Computed values

Calculations on an I atom (bonded to 3 Cu of the surface) of adsorbed atomic I on uncovered (111) face of copper (surface concentration Γ = 1.14 nm⁻²) with PBEsol ΔSCF on r²SCAN+rVV10 geometries (remark: not checked against measurements) yield a core-level I 3d5/2 binding-energy shift (relative to I bonded to H in gaseous HI, after adding the adsorbate-free surface's work function) of -3.19 eV.
Calculations on an I atom (in HfI3; bonded to Hf, and to Ir of the surface; one of 3 alike) of reacted HfI4 (split into HfI3 (on Ir) and I (on Ir)) on uncovered (111) face of iridium (surface concentration Γ = 0.98 nm⁻²) with RPBE ΔSCF on r²SCAN+rVV10 geometries (remark: not checked against measurements; other products may be lower) yield a core-level I 3d5/2 binding-energy shift (relative to I bonded to Hf in gaseous HfI4, after adding the adsorbate-free surface's work function) of -1.40 eV.
With HSE06 ΔSCF on r²SCAN+rVV10 geometries, we obtain for an I atom (bonded to Hf; one of 4 alike) of intact adsorbed HfI4 on α-cristobalite SiO2(101) with 4.9 Q³ silanols/nm² (surface concentration Γ = 0.61 nm⁻²) (remark: not checked against measurements) a core-level I 3d5/2 binding-energy shift (relative to I bonded to Hf in gaseous HfI4) of -1.08 eV.
With HSE06 ΔSCF on r²SCAN+rVV10 geometries, we obtain for an I atom (bonded to Si) of intact adsorbed SiH2I2 on amorphous Si3N4 with 4.3 NH2 and 4.3 NH per nm² (coverage 0.86 per nm²) (remark: not checked against measurements; one small patch, and a learned potential made the glass; the surface is metastable, as it has a lower form; partly dissociated, with a bond stretched by over 18%) a core-level I 3d5/2 binding-energy shift (relative to I bonded to Si in gaseous SiH2I2) of -2.70 eV.
With HSE06 ΔSCF on r²SCAN+rVV10 geometries, we obtain for an I atom (bonded to Si of the surface; one of 2 alike) of reacted SiI4 (split into I2Si (on Si) and 2 × I (on Si)) on unpassivated silicon (100) in the p(2×2) tilted-dimer structure (surface concentration Γ = 0.85 nm⁻²) (remark: not checked against measurements; other products may be lower) a core-level I 3d5/2 binding-energy shift (relative to I bonded to Si in gaseous SiI4) of -2.09 eV.